Calculated properties

Within GAM, Li2GeSe2Te [Imm2] is found to have a calculated band gap of 1.1 eV.